[BEEF-vdW] AuCu3 in I4/mmm, #139, neutral Au-site vacancy, 32-atom cell, Cu-rich growth conditions (remark: doubtful: it includes the strain energy of another functional's geometry): defect formation energy = 0.87 eV
[DFT-PBEsol] YPd6Ga4 in P-6m2, #187, neutral Ga-site vacancy (9-fold site), 33-atom simulation cell, with respect to the elemental phases: defect formation energy = 2.33 eV
[hybrid DFT (HSE06)] LaYBi in P4/nmm, #129, neutral La-site vacancy, 24-atom simulation cell, with respect to the elemental phases (remark: doubtful: it includes the strain energy of another functional's geometry): defect formation energy = 2.81 eV
[TM] TaSnPtS6, neutral S-site vacancy (next to 1 Pt and 2 Sn) in a sheet, 27-atom simulation cell, with respect to the elemental phases (remark: doubtful: it includes the strain energy of another functional's geometry): defect formation energy = 0.49 eV
[DFT-PBEsol] Ca2Ir3PdGe4 in P-4m2, neutral O interstitial, 30-atom cell, from the pure elements: defect formation energy = -1.94 eV
[BEEF-vdW] Sr2Zn7In in P-4m2, neutral Zn vacancy (site 1 of 5), 30-atom cell, from the pure elements (remark: doubtful: it includes the strain energy of another functional's geometry): defect formation energy = 0.70 eV
[DFT-PBEsol] UNi2P2 in I4/mmm, #139, neutral Ni-on-P antisite defect, 25-atom simulation cell, with respect to the elemental phases: defect formation energy = 1.35 eV
[optB88-vdW] In5AlAs4Sb2 in P1, neutral Al-on-As antisite (site 2 of 4), 24-atom cell, from the pure elements (remark: doubtful: it includes the strain energy of another functional's geometry): defect formation energy = 1.93 eV